[r2SCAN] LaZn3As3 (R-3, No. 148): avg. Bader charge (La) = 1.68 e, avg. Bader charge (Zn) = 0.54 e, avg. Bader charge (As) = -1.10 e
[r2SCAN+U] AgNi2O4 (R-3m, No. 166): avg. Bader charge (Ag) = 0.93 e, avg. Bader charge (Ni) = 1.44 e, avg. Bader charge (O) = -0.95 e
[r2SCAN] HfMnPt2 (P4/mmm): avg. Bader charge (Hf) = 1.85 e, avg. Bader charge (Mn) = 0.71 e, avg. Bader charge (Pt) = -1.28 e
[r2SCAN+rVV10] Cs12O3Cl5 (P-62m, No. 189): avg. Bader charge (Cs) = 0.75 e, avg. Bader charge (O) = -1.46 e, avg. Bader charge (Cl) = -0.87 e
[r2SCAN] NaTm(SO4)2 (P21/m): avg. Bader charge (Na) = 0.91 e, avg. Bader charge (Tm) = 2.34 e, avg. Bader charge (S) = 4.10 e, avg. Bader charge (O) = -1.43 e
[r2SCAN+rVV10] C15H16INO3 (P2_1, No. 4): avg. Bader charge (C) = 0.25 e, avg. Bader charge (H) = 0.06 e, avg. Bader charge (O) = -1.19 e, avg. Bader charge (N) = -1.26 e, avg. Bader charge (I) = 0.10 e
[r2SCAN+rVV10] HfVTe4 (P2/m): avg. Bader charge (Hf) = 1.75 e, avg. Bader charge (V) = 1.17 e, avg. Bader charge (Te) = -0.73 e
[r2SCAN+U] Mn2ZrWO8 (Cmmm, No. 65): avg. Bader charge (Mn) = 1.89 e, avg. Bader charge (Zr) = 2.69 e, avg. Bader charge (W) = 3.20 e, avg. Bader charge (O) = -1.21 e